Simulation summary

α-Ga2O3 (R-3c) with Ce on 1.56% of the Ga sites (6.5×10²⁰ cm⁻³), periodic array of neutral dopants, at the undoped r2SCAN lattice, no spin-orbit coupling | TASK on r2SCAN geometries (remark: not checked against measurements; dopant states pin the Fermi level, so the carrier count is an estimate) | projection of the CBM state onto Ce 0.7 % | CB edge exchange splitting (minority spin minus majority spin) 0.005 eV